First-principles data

According to LAK, orthorhombic BaSrHf2O6 in Cmmm (uniaxial strain ∥ [100]: +1.5%) has a calculated bandgap of 4.34 eV. At the rev-vdW-DF2 level, tetragonal tellurium dibromide (TeBr2) in P42/mnm (lattice fixed to that of TeI2) shows a calculated bandgap of 0.30 eV.